Calculated properties

We ran r²SCAN on amorphous InGaZnO₄ containing an Cl_i defect (charge -1, as a chloride ion, with Cl bonded to Zn at 2.42 Å, In at 2.95 Å, In at 2.96 Å) (remark: a learned potential made the glass) and found that its highest defect-mode frequency in the harmonic, fixed-host approximation is 247 cm⁻¹ and its atoms-in-molecules (AIM) charge on that chlorine atom is -0.71 e.

When F on O's site in amorphous In-Ga-Zn oxide (In:Ga:Zn = 2:3:1) (charge +1, as a fluoride ion, with F bonded to Ga at 1.95 Å, Ga at 2.24 Å, In at 2.40 Å, In at 2.47 Å) is calculated with r²SCAN (remark: a learned potential made the glass), the highest defect-mode frequency in the harmonic, fixed-host approximation is 405 cm⁻¹ and the atoms-in-molecules (AIM) charge on that fluorine atom is -0.80 e.

We ran r²SCAN on one added water molecule (whole or as two hydroxyls) in amorphous In-Ga oxide (In:Ga = 1:1) (charge 0, as two hydroxyls, with O bonded to In at 2.15 Å, Ga at 2.19 Å, In at 2.34 Å, and O bonded to In at 2.21 Å, In at 2.29 Å) (remark: a learned potential made the glass) and found that its highest defect-mode frequency in the harmonic, fixed-host approximation is 3680 cm⁻¹ and its average Bader effective charge of the O in question is -1.27 e.

When interstitial O in amorphous In-Zn-O with an In/Zn atomic ratio of 1/1 (charge -2, as an oxide ion, with O bonded to In at 2.17 Å, In at 2.20 Å, In at 2.27 Å, In at 2.36 Å) is calculated with r²SCAN (remark: a learned potential made the glass), the highest defect-mode frequency in the harmonic, fixed-host approximation is 460 cm⁻¹ and the atoms-in-molecules (AIM) charge on that oxygen atom is -1.28 e.

We ran r²SCAN on the F dopant at the O site of amorphous In-Ga-O with cation ratio In:Ga = 3:1 (charge -1, as a fluoride ion, with two electrons trapped near it, with F bonded to In at 2.11 Å, Ga at 2.19 Å, In at 2.39 Å) (remark: a learned potential made the glass; in a larger cell the conduction band may take its electrons) and found that its highest defect-mode frequency in the harmonic, fixed-host approximation is 400 cm⁻¹ and its atoms-in-molecules (AIM) charge on that fluorine atom is -0.81 e.